First-principles data

We ran r²SCAN on Cl substituting for Ni at the Σ5 (310)[001] symmetric tilt grain boundary in fluorite NiSi2 (substituting on the most compressed Ni site, one solute atom per 0.92 nm²) (remark: not checked against measurements; the solute relaxes over 1 Å off that site) and found that its segregation energy from substitutional solution in the NiSi2 bulk (negative when the solute is bound) is -1.08 eV.